First-principles data

Task: estimate the optB86b-vdW result for VPt4 [I4/m] (remark: doubtful: it includes the strain energy of another functional's geometry).
Answer: heat of formation -0.4 eV per atom

Task: estimate the PBEsol result for ZrMnGeC [P-6m2].
Answer: heat of formation -0.5 eV per atom

Task: estimate the HSE06 result for VSnO4 [P-42_1m] (2:2 superlattice) (remark: doubtful: it includes the strain energy of another functional's geometry).
Answer: heat of formation -2.1 eV per atom

Task: estimate the r²SCAN result for HfPdNiZn [F-43m].
Answer: heat of formation -0.5 eV per atom